DFT results

With HSE06+D3, we obtain for ZrSnSe4 (P2/c) a calculated bandgap energy of 0.97 eV.
With HSE06, we obtain for the PtAu2(11-20) surface (P-3m1) (5.7 Å film) a calculated bandgap energy of 0.00 eV.